organosilicate glass (SiCOH) with one methyl group to three Si (modelled as Si30C10O55H30), reaction Si-CH3 + CH3OH → Si-OCH3 + CH4 of one molecule with one Si-CH3 bond, at one 1.84 Å bond picked for a low transition state, with the attacked Si bonded to 3 O and 1 C, and the leaving C to 3 H and 1 Si at angles of 110°, 111° and 112° to the bond, in the product by r2SCAN+rVV10 (remark: the glass is a bond-switching model) => separation between the Si under attack and the incoming molecule's O 1.62 angstrom